{"compound": "baddeleyite-type HfO2", "system": "Tc on Hf's site, charge 0, spin 3/2, about C1 symmetry, nucleus: O with 3 Hf at 2.07 to 2.13 Å, 2.71 Å from the atom with the most spin", "method": "HSE06", "¹⁷O A-tensor eigenvalue of smallest magnitude [MHz]": -4.91, "principal component of A(¹⁷O) with the second-largest magnitude [MHz]": -5.09, "principal component of A(¹⁷O) with the largest absolute value [MHz]": -11.3, "core contribution to the ¹⁷O Fermi contact term [MHz]": 1.42}